First-principles data

[harmonic transition-state theory on RPBE//rev-vdW-DF2] reaction NbBr* + H* → Nb* + HBr* on Si-terminated NbSi2(10-12) (remark: the surface itself rearranges; only an estimate, as no saddle converged): log10 of the backward rate constant in s⁻¹ (300 °C, per site at unit coverages) = 13.1
[harmonic transition-state theory on optB88-vdW//rev-vdW-DF2] the reaction NH3* + Cl* → NH2* + HCl* on Si-terminated TiSi(210) (axes b < c < a) (remark: the same calculation in rev-vdW-DF2 missed its lab check on barriers): log10 of the backward rate constant in s⁻¹ (300 °C, per site at unit coverages) = 11.9
[harmonic transition-state theory on rev-vdW-DF2] SiF2I* → SiF2* + I* on the Si-terminated TaSi2(10-12) surface (remark: this method missed its lab check on barriers; the surface itself rearranges): log10 of the backward rate constant in s⁻¹ (300 °C, per site at unit coverages) = 9.0
[harmonic transition-state theory on optB88-vdW//rev-vdW-DF2] Mo(NH2)Br* decomposition to Mo(NH2)* + Br* over Mo/N-terminated β-Mo2N(001) (remark: the same calculation in rev-vdW-DF2 missed its lab check on barriers): log10 of the backward rate constant in s⁻¹ (300 °C, per site at unit coverages) = 11.5
[harmonic transition-state theory on RPBE//rev-vdW-DF2] the reaction Ru(C2H5)Cp(CO)* → RuCp(CO)* + C2H5* on Ru(10-11) (remark: the barrier may be far too high, as the path may not begin at the reactant's lowest pose; the path may not begin at the reactant's pose): log10 of the backward rate constant in s⁻¹ (300 °C, per site at unit coverages) = -3.3
[harmonic transition-state theory on RPBE//rev-vdW-DF2] the reaction MoHO2I* + H* → MoO2I* + H2* on Mo(110) (remark: a bond is so stretched that an adsorbate may be little more than its pieces; only an estimate, as no saddle converged): log10 of the backward rate constant in s⁻¹ (300 °C, per site at unit coverages) = 9.4
[harmonic transition-state theory on RPBE//rev-vdW-DF2] the reaction AlH(N(CH3)3)* → Al(N(CH3)3)* + H* on Ir(111): log10 of the backward rate constant in s⁻¹ (300 °C, per site at unit coverages) = 12.0
[harmonic transition-state theory on RPBE//rev-vdW-DF2] reaction TiCpCl2* → TiCl2* + (Cp)* on Si-terminated C49-TiSi2(021) (axes a < c < b) (remark: a much lower path may exist; DFT didn't follow the whole path): log10 of the backward rate constant in s⁻¹ (300 °C, per site at unit coverages) = 8.6
[harmonic transition-state theory on optB88-vdW//rev-vdW-DF2] reaction C2H5* → CH3* + CH2* on Al-terminated γ-TiAl(110) (remark: the same calculation in rev-vdW-DF2 missed its lab check on barriers; a lower minimum than the products' lies just after the saddle): log10 of the backward rate constant in s⁻¹ (300 °C, per site at unit coverages) = -0.5
[harmonic transition-state theory on optB88-vdW//rev-vdW-DF2] decomposition of adsorbed SiHBr3 to adsorbed SiHBr2 and adsorbed Br on the silicon-terminated (10-11) face of hexagonal MoSi2 (remark: the same calculation in rev-vdW-DF2 missed its lab check on barriers; the surface itself rearranges; the saddle is mainly another motion than the bond's breaking; further bonds break past the saddle): log10 of the backward rate constant in s⁻¹ (300 °C, per site at unit coverages) = 1.5
[harmonic transition-state theory on RPBE//rev-vdW-DF2] bond scission step BH2N(C(CH3)(NCH(CH3)2))(CH(CH3)2)(a) → BHN(C(CH3)(NCH(CH3)2))(CH(CH3)2)(a) + H(a) on the Cu(111) facet: log10 of the backward rate constant in s⁻¹ (300 °C, per site at unit coverages) = 10.1, log10 of the reaction probability per collision from the gas (300 °C) = -19.6
[harmonic transition-state theory on r2SCAN+rVV10//rev-vdW-DF2] Langmuir–Hinshelwood step HCl* + O* → OH* + Cl* on Si-terminated tetragonal WSi2(112) (remark: the same calculation in rev-vdW-DF2 missed its lab check on barriers; the surface itself rearranges): log10 of the backward rate constant in s⁻¹ (300 °C, per site at unit coverages) = -2.8